DFT results

We ran LDA on Mg5In (C2/m) (remark: doubtful) and found that its DOS within ~0.4 eV of EF is 0.399 states/eV per atom.
We ran MS2 on ordered Sn₀.₃₁₂₅Ge₀.₂₅Si₀.₄₃₇₅ (Pm, #6) and found that its formation energy from the elements is 0.18 eV per atom.